When intermediate 2 of the aqueous Ga(OH)2(H2O)-AsH2 + HF reaction (Ga-As bond breaking, cluster model of GaAs) (3 further explicit waters, etchant at 1 mol/L, a path on which the metal first binds the new group; at this point: with the bond whole and a new group other than water on the metal) is calculated with ωB97M-V/SMD//B3LYP-D4, the Ga–As(leaving group) Wiberg bond index is 0.41 and the IAO charge q(As) of the leaving atom is 0.28 e.